First-principles data

| formula | space group | method | remark | result |
|---|---|---|---|---|
| HfW3C2As2 | P3m1 | OFR2 | - | mean density of states in a window of roughly ±0.2 eV centred on EF 0.462 states/eV per atom |
| AgLuZn | P-62m | DFT (r2SCAN) | - | ΔHf -0.32 eV/atom |
| CaCdHf2O6 | Imm2 | MS0 | - | volume 12.7 A^3/atom |
| SrAgO2 | P4/mmm | DFT-PBEsol | without LO-TO splitting | top zone-centre optical mode 564 1/cm |
| CaCd2Zn2Se5 | R3m | DFT-PBEsol | - | effective mass of electrons 0.09 m₀ |
| LiAgZnSiSe4 | I-4 | DFT-PBEsol | - | ΔHf -0.57 eV/atom |
| Ba2ZrMnO6 | Fm-3m | AM05+U+SOC | not the ground state | total magnetic moment per atom 0.30 Bohr magnetons per atom |
| CTe | P213 | vdW-DF3-opt2 | doubtful | mean density of states in a window of roughly ±0.2 eV centred on EF 0.346 states/eV per atom |